Computed values

With r²SCAN, we obtain for interstitial O (O_i) diffusion in cubic TiN (titanium nitride) in Fm-3m (highest-energy TS for 3D migration, O coordination: 1 N + 3 Ti) a shortest O-N distance of 1.67 Å, a shortest O-Ti distance of 1.92 Å, a distance of O from the nearest ideal N site of 1.11 Å and a length of O's hop of 1.08 Å.